DFT results

At the HSE06 level, a Se atom occupying an O lattice site in monoclinic HfO2 [P21/c, #14] (charge +1, spin 1/2, on the O site with 3 Hf at a mean 2.08 Å, about C1 symmetry, nucleus: O with 4 Hf at 2.13 to 2.32 Å, 2.93 Å from the atom with the most spin) (remark: this charge is never the stable one) shows an isotropic hyperfine interaction with the oxygen-17 nucleus of -9.62 MHz, a ¹⁷O anisotropic hfi parameter (A∥ − a)/2 of -2.91 MHz, a ¹⁷O quadrupolar coupling constant CQ of -1.03 MHz, an electric field gradient asymmetry parameter of 0.48, an integrated spin magnetization in the atom's Voronoi volume of 0.019 electrons and a net s-electron spin within the atom's projector augmented-wave sphere of 0.001 electrons.
According to optB88-vdW//rev-vdW-DF2, CH3CH2I* → C2H5* + I* on Ru(0001) precovered with 2.9 PF3/nm² (1.02 nm² of surface per periodic cell) (remark: not checked against measurements) has a reaction energy relative to isolated adsorbed species, without coadsorbate interactions of -1.42 eV.